Relaxed structures from a DFT study of these cases:
- Sr4Sn3O10 (P21/c)
- Ruddlesden-Popper Sr4Sn3O10; stress-free
- perovskite SrSnO3; stress-free
- rock-salt SrO; stress-free

They can include metastable forms, forms that only their symmetry keeps from distorting, and reference structures, such as a clean host or a free molecule. Many lattices were held, and may come from another functional. Learned potentials proposed many of the starting structures, and made any amorphous part.

A crystal, started in the Ruddlesden–Popper n = 3 structure (Sr4Sn3O10), loosely relaxed in PBEsol with the lattice free:
{"group": "Pc", "cell": {"a": 14.598, "b": 5.755, "c": 5.722, "beta": 101.06}, "sites": [["O", "2a", 0.0197, 0.0331, 0.7899], ["O", "2a", 0.1401, 0.3189, 0.5686], ["O", "2a", 0.2611, 0.027, 0.3588], ["O", "2a", 0.2989, 0.4698, 0.935], ["O", "2a", 0.4234, 0.1952, 0.7023], ["O", "2a", 0.5753, 0.3059, 0.2757], ["O", "2a", 0.6989, 0.0338, 0.6335], ["O", "2a", 0.739, 0.4667, 0.0862], ["O", "2a", 0.8585, 0.1787, 0.4447], ["O", "2a", 0.979, 0.4648, 0.2013], ["Sn", "2a", 0.2818, 0.2504, 0.648], ["Sn", "2a", 0.7169, 0.2492, 0.3588], ["Sn", "2a", 0.9993, 0.2493, 0.4952], ["Sr", "2a", 0.1394, 0.249, 0.0748], ["Sr", "2a", 0.4096, 0.2394, 0.2333], ["Sr", "2a", 0.5887, 0.2604, 0.8225], ["Sr", "2a", 0.8595, 0.2547, 0.8985]]}

A crystal, started in the Ruddlesden–Popper n = 3 structure (Sr4Sn3O10), loosely relaxed in PBEsol with the lattice free:
{"group": "P-1", "cell": {"a": 5.702, "b": 5.765, "c": 14.596, "alpha": 89.98, "beta": 79.6, "gamma": 89.88}, "sites": [["O", "2i", 0.0594, 0.5638, 0.8591], ["O", "2i", 0.069, 0.2185, 0.2996], ["O", "2i", 0.1492, 0.7194, 0.2643], ["O", "2i", 0.1994, 0.4477, 0.5759], ["O", "2i", 0.2035, 0.789, 0.0149], ["O", "2i", 0.2973, 0.2878, 0.9809], ["O", "2i", 0.3074, 0.9484, 0.424], ["O", "2i", 0.3496, 0.2186, 0.7382], ["O", "2i", 0.4231, 0.064, 0.1408], ["O", "2i", 0.4305, 0.7163, 0.7042], ["Sn", "1c", 0, 0.5, 0], ["Sn", "1d", 0.5, 0, 0], ["Sn", "2i", 0.1421, 0.4997, 0.7175], ["Sn", "2i", 0.3576, 0.0004, 0.2825], ["Sr", "2i", 0.0706, 0.9978, 0.8606], ["Sr", "2i", 0.2222, 0.0121, 0.5899], ["Sr", "2i", 0.2801, 0.5115, 0.41], ["Sr", "2i", 0.4252, 0.4975, 0.1404]]}

A crystal, started in the Ruddlesden–Popper n = 3 structure (Sr4Sn3O10), relaxed in PBEsol with the lattice free:
{"group": "P2_1/c", "cell": {"a": 14.604, "b": 5.737, "c": 5.736, "beta": 100.83}, "sites": [["O", "4e", 0.0765, 0.5557, 0.8095], ["O", "4e", 0.1998, 0.2168, 0.0738], ["O", "4e", 0.2397, 0.7163, 0.1592], ["O", "4e", 0.3594, 0.0721, 0.4154], ["O", "4e", 0.4786, 0.7135, 0.2758], ["Sn", "2d", 0.5, 0, 0.5], ["Sn", "4e", 0.2179, 0.0009, 0.3652], ["Sr", "4e", 0.0897, 0.5099, 0.2779], ["Sr", "4e", 0.3601, 0.5055, 0.4645]]}

A crystal, started in the Ruddlesden–Popper n = 3 structure (Sr4Sn3O10), relaxed in r2SCAN+rVV10 with the lattice free:
{"group": "P2_1/c", "cell": {"a": 14.629, "b": 5.733, "c": 5.708, "beta": 100.93}, "sites": [["O", "4e", 0.0768, 0.5492, 0.8019], ["O", "4e", 0.203, 0.2218, 0.0782], ["O", "4e", 0.2377, 0.7214, 0.1517], ["O", "4e", 0.3596, 0.0642, 0.4201], ["O", "4e", 0.4811, 0.7162, 0.2746], ["Sn", "2d", 0.5, 0, 0.5], ["Sn", "4e", 0.2183, 0.0008, 0.3638], ["Sr", "4e", 0.0901, 0.509, 0.2839], ["Sr", "4e", 0.3603, 0.5033, 0.4565]]}

A crystal, started in the Ruddlesden–Popper n = 3 structure (Sr4Sn3O10), relaxed in LDA with the lattice free:
{"group": "P2_1/c", "cell": {"a": 14.47, "b": 5.681, "c": 5.677, "beta": 100.81}, "sites": [["O", "4e", 0.0762, 0.5557, 0.8093], ["O", "4e", 0.1999, 0.2169, 0.0742], ["O", "4e", 0.2399, 0.7166, 0.1592], ["O", "4e", 0.3594, 0.0724, 0.4159], ["O", "4e", 0.4785, 0.7133, 0.276], ["Sn", "2d", 0.5, 0, 0.5], ["Sn", "4e", 0.218, 0.001, 0.3655], ["Sr", "4e", 0.0895, 0.5096, 0.2783], ["Sr", "4e", 0.36, 0.5056, 0.4649]]}
